DFT results

Calculations on Sn₃GeO₈ (Pmm2) with DFT (PBE) yield a calculated VBM–CBM gap of 0.5 eV.

Calculations on Cd₃HgSe₄ (R3̄m) with DFT-LDA (remark: doubtful: it includes the strain energy of another functional's geometry) yield a formation enthalpy of -0.3 eV per atom.

With PBE+SOC, we obtain for NbAlB₄ (Pmmm) (+2.4% (100) biaxial strain, out-of-plane dimension fixed) an electronic DOS in a window of about ±0.2 eV centered on the Fermi energy of 0.234 states/eV per atom.

Calculations on ZnSc₂GeO₆ (P6̄m2) with MACE-MPA-0 (machine-learned potential) yield a formation enthalpy of -2.5 eV per atom.